DFT results

triclinic ordered GeSe₀.₇₅S₀.₂₅ [No. 2], O(Se) center, alloy with ordered site occupancy, 2i crystallographic site with 3 adjacent germanium atoms, 2.56 Å away on average by hybrid DFT (HSE06) (remark: a charge may not be stable; a further charge may be stable) -> highest stable charge state 0.00 e, minimum stable charge state -2 e
tetragonal ZrSiO₄ (zirconium orthosilicate) [No. 141], Ge(Zr) center by r²SCAN with HSE06 band edges (remark: a further charge may be stable) -> highest stable charge state 2 e, minimum stable charge state -2 e
cubic ordered In₀.₂₅Al₀.₇₅P [No. 215], Sb(P) center, ordered alloy by r²SCAN with HSE06 band edges -> highest stable charge state 1 e, minimum stable charge state 0.00 e
tetragonal BaTiO3 [P4mm], La on Ti's site by r²SCAN with HSE06 band edges (remark: the perfect host is probably unstable at 0 K; this method missed its lab check) -> highest stable charge state 1 e
YAG (Y3Al5O12) [Ia-3d], Bi on Al's site, on the 16a site with 6 O neighbours at a mean 1.92 Å by DD-RSH-CAM (remark: a further charge may be stable) -> highest stable charge state 2 e, minimum stable charge state 0.00 e
monoclinic WO₃ (tungsten(VI) oxide) [No. 14], Niᵢ center by DD-RSH-CAM (remark: a lower state may be missing; a further charge may be stable; this method missed its lab check) -> highest stable charge state 4 e, minimum stable charge state 0.00 e
cubic BN (boron nitride) [No. 216], Mnᵢ center by hybrid DFT (HSE06) (remark: a lower state may be missing; this method missed its lab check) -> highest stable charge state 2 e, minimum stable charge state -1 e
cubic ordered Mg₀.₂₅Zn₀.₇₅Se [No. 215], Hᵢ center, ordered alloy by r²SCAN with HSE06 band edges (remark: a lower state may be missing) -> highest stable charge state 1 e, minimum stable charge state -1 e
B-niobium(V) oxide, Coᵢ center by r²SCAN with HSE06 band edges (remark: a lower state may be missing; the carriers may be the host's own; a charge may not be stable; a further charge may be stable) -> highest stable charge state 7 e
cubic scandia [No. 206], Re(Sc) center, site 8a, first coordination shell 6 × O, average site–O distance 2.12 Å by DD-RSH-CAM -> highest stable charge state 4 e, minimum stable charge state -2 e
triclinic ordered GeSe₀.₂₅S₀.₇₅ [No. 2], Ti(Ge) center, alloy with ordered site occupancy, 2i crystallographic site with 3 adjacent sulfur atoms, 2.44 Å away on average by r²SCAN+rVV10 with HSE06 band edges (remark: a charge may not be stable; a further charge may be stable; this method missed its lab check) -> highest stable charge state 2 e, minimum stable charge state -2 e
ZnTe (zinc telluride), Gd(Zn) center by DD-RSH-CAM (remark: this method missed its lab check) -> highest stable charge state 1 e, minimum stable charge state -1 e